Calculated properties

* InGaZnO4 in the amorphous state, O atom (bonded to 1 In, 1 Ga and 1 Zn at 1.82 to 2.11 Å), pristine, quenched model 7: HSE06 on r²SCAN geometries (remark: such values missed their lab check; a learned potential made the glass) ¹⁷O quadrupole coupling C_Q (eQV_zz/h) 3.66 MHz
* single Fe atom on freestanding monolayer 1H-TaS2 with an O_S substitutional defect in the upper face: RPBE on rev-vdW-DF2 geometries (remark: not checked against measurements; the path crosses beside the opening; assumes that the spin changes freely) E_a for penetration of the sheet from above, from the landing site 2.40 eV, energy barrier for penetration through the sheet from below, measured from the landing site 2.62 eV, energy barrier for passing through the monolayer from its lowest-energy site 2.55 eV
* orthorhombic TiSi (#62), substrate-free layer, 1.25 nm thick, parallel to the (001) plane, 20 layers of atoms, each face ending in silicon and titanium, cut 1.13 Å above the Si/Ti layer beneath: RPBE on rescaled r²SCAN geometries (remark: not checked against measurements) E − E_bulk per atom at 0 K 0.262 eV per atom, (E − E_bulk)/A at 0 K (A the nominal surface area) 1.74 J/m^2
* an isolated pair of neutral Ca and Rb atoms, lowest electronic state found, relative to the separate atoms: scalar-relativistic ωB97M-V (remark: not checked against measurements) interatomic potential energy U(r) at r = 2 Å 6.384 eV, interatomic potential energy U(r) at r = 2.2 Å 3.966 eV, interatomic potential energy U(r) at r = 2.4 Å 2.674 eV, interatomic potential energy U(r) at r = 2.6 Å 1.927 eV, interatomic potential energy U(r) at r = 2.8 Å 1.443 eV, interatomic potential energy U(r) at r = 3 Å 0.956 eV
* H at an interstitial site in amorphous In-Ga-Zn oxide (In:Ga:Zn = 1:2:1 at. ratio), sample-averaged value: r²SCAN (remark: a learned potential made the glass; not checked against measurements; the RPA puts such levels lower in energy) conduction band minimum minus the (+1/-1) transition level from the lowest formation energy over sites in each charge state (only the hydride included for -1) -0.84 eV, trap depth below E_C of the (+1/-1) level, with the energetically preferred site taken for each charge -0.65 eV
* single Hf atom on suspended single-layer 1T-PtSe2 with one V_Se in the top face: HSE06+rVV10 on r²SCAN+rVV10 geometries (remark: not checked against measurements; may not be converged; from below, a trap on the path costs more to leave) E_a for penetration of the sheet from above, from the landing site 3.81 eV, energy barrier for penetration through the sheet from below, measured from the landing site 0.34 eV
* tetragonal Hg2Cd (#139): PBEsol + Boltzmann transport with electron-phonon scattering (remark: the same calculation in r2SCAN missed its lab check on Hall coefficients for a constant mean free path; the lattice has imaginary phonons at 295 K in one or more functionals; the phonons aren't converged) ordinary R_H (B ∥ a, B → 0, 295 K) 0.092 ×10⁻¹⁰ m³/C, low-field ordinary R_H (295 K, H ∥ c) 0.502 ×10⁻¹⁰ m³/C, ordinary Hall effect (OHE) coefficient averaged over orientations at 295 K (weak field, negative for electrons) 0.229 ×10⁻¹⁰ m³/C, phonon-limited Hall mobility at 295 K from direction-averaged transport coefficients 1.4 cm2/V·s
* diamond cubic Si (Fd-3m), C on Si's site next to interstitial F, in its lowest form at each charge: r²SCAN Ω_rel for q = -1 with E_F at the valence-band maximum -17.8 Å^3, relaxation volume of the defect with charge -1, electron chemical potential at the CBM -14.9 Å^3, min. slope of formation energy vs. (001) biaxial tensile strain across orientational variants of the defect, q = -1, E_F = VBM 135 meV/%, largest (most positive) strain derivative of the formation energy among defect orientations, (001) biaxial tension, charge state -1, Fermi level at the valence band maximum 137 meV/%, dE_f/dε for uniaxial stress ∥ [110] (ε > 0 in tension, q = -1, E_F = E_VBM, min. over orientations) 58 meV/%, formation energy change per unit tensile strain under [110] uniaxial stress, highest value over orientations, q = -1, E_F at the valence band maximum 71 meV/%
* the aqueous cleavage of the Ge-O bond of GeH(GeH3)2-OH (a cluster model of germanium) by F⁻, 3 further explicit waters, etchant at 1 mol/L, associative path: ωB97M-V/SMD//B3LYP-D4 (remark: this method missed its lab check; no saddle was found, so a constrained structure stands in for it) electronic energy of the first saddle point (Ge–F bond formation) measured from the separated reactants -2.6 kJ/mol, ΔE(TS3, Ge–O cleavage) relative to isolated reactants 27.1 kJ/mol
* In-Ga-O in the amorphous phase (In:Ga at. ratio 1:2), O atom (bonded to 2 In and 2 Ga; 2.91 Å from the defect) at an O vacancy holding one H (charge +1; as H on metal; the missing O was bonded to 2 In and 2 Ga; nearest metals Ga at 1.8 Å, Ga at 2.2 Å, In at 2.3 Å, In at 2.7 Å and Ga at 3.5 Å): r²SCAN (remark: such values missed their lab check; a learned potential made the glass; includes a lasting rearrangement of the glass) ¹⁷O quadrupole coupling C_Q (eQV_zz/h) -2.97 MHz, quadrupole asymmetry parameter η 0.32
* amorphous Al2O3 surface with an OH density of 7.2 nm⁻², MoO2Cl2 adsorbed on a full inhibitor layer of hexamethyldisilazane (bound by SiMe3(NHSiMe3) + H* → SiC3H9* + SiC3H11N; 2.7 per nm²), less one molecule per cell,, 10 Pa gas pressure, 1.11 nm² cell: transition-state theory on rev-vdW-DF2//r²SCAN+rVV10 (remark: not checked against measurements; one patch of a glass that a learned potential made; the slab has a lower form; with estimated vibrations) common logarithm of the fraction of sites occupied by the intact molecule at equilibrium at 400 °C, disregarding reactions -6.5
* aqueous cleavage of the Zn-O bond of Zn(OH)(H2O)2-OZn(OH)(H2O)2 (a cluster model of an oxide of In, Ga, Zn or Sn, such as IGZO or ITO) by HO2⁻ (keeping its O-O bond), 3 extra explicit H2O, [etchant] = 1 M, incoming ligand coordinates to the metal first: PBE0-D3(BJ)/SMD//B3LYP-D4 (remark: this method missed its lab check; includes the metal's uptake of water; the metal may hold too few waters; forms with a further bridge, which can be much lower, were left out) free energy of the pre-reaction complex with respect to the isolated reactants at 25 °C -33.6 kJ/mol, first transition-state free energy with respect to infinitely separated reactants (zinc–oxygen bond formation and hydrogen transfer, 25 °C) -18.8 kJ/mol, Gibbs free energy of the intermediate (bond intact, new non-water ligand on the metal) relative to the separated reactants at 25 °C -32.6 kJ/mol, ΔG(isolated reactants → transition state 2) for cleavage of the Zn–O bond at 25 °C -7.0 kJ/mol, Gibbs free energy of the product complex relative to the separated reactants at 25 °C -21.5 kJ/mol